DFT results

formula & system & method & remark & B$_{VRH}$ [GPa] & shear modulus (Voigt–Reuss–Hill average) [GPa] \\
\hline
monoclinic (P21/c) Hf0.5Zr0.5O2 with Gd on 6.25% of the cation sites and F on 3.12% of the anion sites & stress-free, one quasi-random Hf15Zr15Gd2O62F2 cell & r2SCAN+rVV10 & not checked against measurements & 174 & 93 \\
tetragonal (P42/nmc) Hf0.5Zr0.5O2 with La on 12.5% of the cation sites and compensating vacancies on 3.12% of the O sites & stress-free, one quasi-random Hf14Zr14La4O62 cell & r2SCAN+rVV10 & not checked against measurements; the tetragonal cell is distorted, and is tetragonal only on average & 204 & 50 \\
monoclinic (P21/c) ZrO2 with La on 3.12% of the cation sites and Ta on 3.12% of the cation sites & stress-free, one quasi-random Zr30LaTaO64 cell & r2SCAN+rVV10 & not checked against measurements & 159 & 91 \\
Pca21 Y:ZrO$_2$ (6.25% Y on the cation sublattice, 1.56% compensating V_O on the O sublattice, dopants filling adjacent (001) cation planes in sequence) & stress-free, Zr30Y2O63 cell & r²SCAN & not checked against measurements & 204 & 94 \\
ZrO$_2$ in the monoclinic P21/c phase, Al substituting on 6.25% of cation sites and F on 3.12% of anion sites & stress-free, one quasi-random Zr30Al2O62F2 cell & r2SCAN+rVV10 & not checked against measurements & 202 & 84 \\
vacancy-compensated Co-doped Pca2₁ HfO$_2$, Co on 3.12% of cation sites and vacancies on 1.56% of O sites & stress-free, one quasi-random Hf31CoO63 cell & GGA-PBEsol & not checked against measurements & 209 & 105 \\
Sc-doped, O-deficient tetragonal Hf$_{0.5}$Zr$_{0.5}$O$_2$ (P42/nmc) with Sc on 18.8% of cation sites and compensating vacancies on 4.69% of O sites & stress-free, one quasi-random Hf13Zr13Sc6O61 cell & r2SCAN+rVV10 & not checked against measurements; the tetragonal cell is distorted, and is tetragonal only on average; nearer to cubic than to tetragonal & 206 & 59 \\
Hf$_{0.5}$Zr$_{0.5}$O$_2$ in the polar orthorhombic Pca2_1 structure with La replacing 6.25% and Sc replacing 6.25% of the cations, charge-balanced by vacancies on 3.12% of the O sites & stress-free, one quasi-random Hf14Zr14La2Sc2O62 cell & GGA-PBEsol & not checked against measurements; the polar phase is strongly distorted & 198 & 82 \\
ZrO$_2$:(Ga,F) in the polar Pca2₁ phase, 12.5% cation-site Ga and 6.25% anion-site F & stress-free, one quasi-random Zr28Ga4O60F4 cell & LDA & not checked against measurements; uncertain, as one strain is very soft & 198 & 84 \\
P42/nmc tetragonal ZrO$_2$:(Sc,F), Sc on 12.5% of cation sites, F on 6.25% of anion sites & stress-free, one quasi-random Zr28Sc4O60F4 cell & r2SCAN+rVV10 & not checked against measurements & 177 & 61 \\
Mn-doped, O-deficient tetragonal ZrO$_2$ (P42/nmc) with Mn on 3.12% of cation sites and compensating vacancies on 1.56% of O sites & stress-free, one quasi-random Zr31MnO63 cell & r2SCAN+rVV10 & not checked against measurements & 185 & 71 \\
polar orthorhombic (Pca21) Hf0.5Zr0.5O2 with Y on 6.25% of the cation sites and compensating vacancies on 1.56% of the O sites & stress-free, one quasi-random Hf15Zr15Y2O63 cell & HSE & not checked against measurements & 209 & 104 \\
HfO$_2$ in the polar orthorhombic Pca2_1 structure with Ce replacing 12.5% of the cations, the dopants filling adjacent (001) cation planes of the polar phase in turn & stress-free, Hf28Ce4O64 cell & HSE & not checked against measurements & 213 & 107 \\
P21/c monoclinic Hf$_{0.5}$Zr$_{0.5}$O$_2$ with 12.5% Y and 6.25% Ce cation-site substitution and 3.12% compensating O-site vacancies & stress-free, one quasi-random Hf13Zr13Y4Ce2O62 cell & r2SCAN+rVV10 & not checked against measurements; the monoclinic phase is strongly distorted & 141 & 76 \\
Si-doped polar orthorhombic HfO$_2$ (Pca2₁) with Si on 3.12% of cation sites & stress-free, one quasi-random Hf31SiO64 cell & r²SCAN & not checked against measurements & 196 & 104 \\
C-doped polar orthorhombic ZrO$_2$ (Pca2₁) with C on 3.12% of cation sites & stress-free, one quasi-random Zr31CO64 cell & LDA & not checked against measurements & 217 & 102 \\
Si- and Ti-codoped o-HfO$_2$ (Pca2₁), Si at 3.12% and Ti at 3.12% of the cation sublattice & stress-free, one quasi-random Hf30SiTiO64 cell & GGA-PBEsol & not checked against measurements & 182 & 97 \\
silicon-doped ZrO$_2$ in the monoclinic P21/c structure (12.5% of cation sites, layer-by-layer filling of adjoining cation planes perpendicular to the ferroelectric phase's a axis) & stress-free, Zr28Si4O64 cell & r2SCAN+rVV10 & not checked against measurements; the monoclinic phase is strongly distorted & 195 & 85 \\
vacancy-compensated In-doped Pca2₁ HfO$_2$, In on 6.25% of cation sites and vacancies on 1.56% of O sites & stress-free, one quasi-random Hf30In2O63 cell & GGA-PBEsol & not checked against measurements & 216 & 105 \\
P21/c monoclinic phase of ZrO$_2$ with Be dopants at 9.38% of cation sites and charge-neutralizing O vacancies at 4.69% of sites & stress-free, one quasi-random Zr29Be3O61 cell & r2SCAN+rVV10 & not checked against measurements & 171 & 80 \\
polar orthorhombic (Pca21) ZrO2 with Be on 3.12% of the cation sites and compensating vacancies on 1.56% of the O sites & stress-free, one quasi-random Zr31BeO63 cell & GGA-PBEsol & not checked against measurements; uncertain, as one strain is very soft & 186 & 84 \\
ZrO$_2$ in the polar orthorhombic Pca2_1 structure with Al replacing 6.25% and Si replacing 3.12% of the cations, charge-balanced by vacancies on 1.56% of the O sites & stress-free, one quasi-random Zr29Al2SiO63 cell & LDA & not checked against measurements; the polar phase is strongly distorted & 212 & 76 \\
polar orthorhombic (Pca21) Hf0.5Zr0.5O2 with Y on 3.12% of the cation sites, Ga on 3.12% of the cation sites and compensating vacancies on 1.56% of the O sites & stress-free, one quasi-random Hf15Zr15YGaO63 cell & HSE & not checked against measurements & 206 & 101 \\
vacancy-compensated Y-doped Pca2₁ HfO$_2$, Y on 12.5% of cation sites and vacancies on 3.12% of O sites & stress-free, one quasi-random Hf28Y4O62 cell & r²SCAN & not checked against measurements & 207 & 94 \\